DFT results

Q: What does r²SCAN give for La1 Nb1 O16 Sn3 W3 (#1)?
A: The volume is 15.2 Å³ per atom.

Task: estimate the Boltzmann equation in PET-MAD, on a structure that the potential relaxed and DFT didn't result for MgCd2As2 (Ibca) (temperature: 300).
Answer: share of the lattice thermal conductivity that is tunnelling between modes at 300 K by the Boltzmann equation in a learned potential 38.10 %, share of the heat-carrying phonons' scattering that is by four-phonon collisions at 300 K by the Boltzmann equation in a learned potential 15.6 %, free path beyond which half of the heat is carried at 300 K by the Boltzmann equation in a learned potential 35.9 nm, lattice thermal conductivity along a at 300 K by the Boltzmann equation in a learned potential 0.68 W/(m K), lattice thermal conductivity along b at 300 K by the Boltzmann equation in a learned potential 0.66 W/(m K) and lattice thermal conductivity along c at 300 K by the Boltzmann equation in a learned potential 0.56 W/(m K)

Task: estimate the r²SCAN result for Ba1 Pd1 (#63).
Answer: ratio of the second-greatest to the greatest of the three principal plasma energies 0.71, share of sunlight that a flat surface absorbs 53 %, transmittance of daylight through a film 10 nm thick 38 %, plasmonic quality −ε1/ε2 at 633 nm 0.00, reflectance at 633 nm 42 % and contrast of the reflectance between polarisations at 633 nm 15 points

Task: estimate the r²SCAN+rVV10 result for In1 Na1 Te2 (#72).
Answer: calculated band gap 1.03 eV

Task: estimate the HSE06 result for Ge1 O5 Rh2 (#2).
Answer: volume 11.0 Å³ per atom

Task: estimate the r²SCAN+rVV10 result for Ga1 H2 Y1 (#63).
Answer: density 5.61 g/cm³, energy above competing phases 95 meV/atom, cohesive energy 3.61 eV/atom and states at Fermi level 0.10 per eV per atom

Q: What does r²SCAN give for MgAgB (P-3m1)?
A: The bulk modulus is 97 GPa.

Q: What does r²SCAN give for the (11-1) surface of Ag2Ga2TeS3 (C2)?
A: The surface energy is 0.38 J/m².

Task: estimate the a fit to the RPA's screening (on r²SCAN's bands) result for Cs2HgSnTe4 (I-42m).
Answer: inverse range of the screening 1.11 Å⁻¹

Task: estimate the r²SCAN result for K6 O1 (#139).
Answer: ratio of the second-greatest to the greatest of the three principal plasma energies 1, share of sunlight that a flat surface absorbs 28 %, transmittance of daylight through a film 10 nm thick 92 %, plasmonic quality −ε1/ε2 at 633 nm 2.88, reflectance at 633 nm 73 % and contrast of the reflectance between polarisations at 633 nm 8 points

Task: estimate the r²SCAN result for CdIn2SiP4 (I-42m).
Answer: net magnetic moment 0.00 μB per atom

Q: What does Meep, on r²SCAN+rVV10 give for Ge3 Se2 Te1 (#12)?
A: The wire-grid extinction ratio at 365 nm is 46.0 dB and the wire-grid transmittance at 365 nm is 61 %.

Q: What does r²SCAN+rVV10 give for As1 Au1 Ra2 (#225)?
A: The net magnetic moment is 0.00 μB per atom.

Q: What does r²SCAN give for nickel(II) sulfide (#131) (ISPIN = 1)?
A: The bulk modulus is 119 GPa.
As measured, NiS (phase not stated) has a bulk modulus of 156 GPa.

Task: estimate the revTPSS result for La2 Os3 Ru1 (#166).
Answer: net magnetic moment 0.00 μB per atom

Q: What does r²SCAN+U give for Au4 O5 W1 (#82)?
A: The shear modulus is 6 GPa and the Young's modulus is 16 GPa.